an ordered InP0.5As0.25Sb0.25(11-20) slab (#156) (8.6 Å film) was studied in r2SCAN, where its surface energy equals 0.45 J/m2.
A (001) thin film of MnSnAgTe3 (about 9 Å thick (on the ordered crystal's own axes), with S for the outermost Te) was studied in r2SCAN, where its net magnetic moment equals 0.67 μB/atom.
Within HSE06, Mn substituting for Fe in Cr3Fe3GeAs2 (P31m) (1 in 9) (remark: doubtful: the cell isn't fully relaxed) is found to have a substitution energy of 0.08 eV.
Within AM05, In3Mg4 (#176) is found to have a density of states within about 0.4 eV of the Fermi level of 0.419 states/eV per atom.